Simulation summary

According to DFT-HSE06, Ga₂Na₂GeS₆ in No. 43 (using the r²SCAN-relaxed structure) has a calculated minimum direct band gap of 3.86 eV. In experiments on it, the band gap is 3.29 eV (orthorhombic).

At the MS2 level, CrSc₃O₆ in No. 148 shows a calculated minimum direct band gap of 3.14 eV.